| Crystal | Space group | Functional | Result |
|---|---|---|---|
| SrMgGa2 | R3m, rhombohedral | DFT-PBEsol | bulk resistivity × MFP, basal plane 23.47 10⁻¹⁶ Ω m²; ρλ figure of merit for c-axis transport 15.32 10⁻¹⁶ Ω m²; Poisson's ratio (Voigt–Reuss–Hill average) 0.259; v_L (polycrystal) 3.935 km s⁻¹; transverse elastic wave velocity in the polycrystal 2.243 km s⁻¹; Debye temperature (elastic) 252.5 K |
| ZrPt2In | Pmmm | DFT-PBEsol | bulk resistivity × MFP, basal plane 14.20 10⁻¹⁶ Ω m²; ρλ figure of merit for c-axis transport 19.44 10⁻¹⁶ Ω m² |
| Nb2GaC | R3m, rhombohedral | DFT (r2SCAN) | bulk resistivity × MFP, basal plane 9.659 10⁻¹⁶ Ω m²; ρλ figure of merit for c-axis transport 39.52 10⁻¹⁶ Ω m² |
| Au2GaSb | R-3m | DFT (r2SCAN) | bulk resistivity × MFP, basal plane 8.776 10⁻¹⁶ Ω m²; ρλ figure of merit for c-axis transport 6.483 10⁻¹⁶ Ω m² |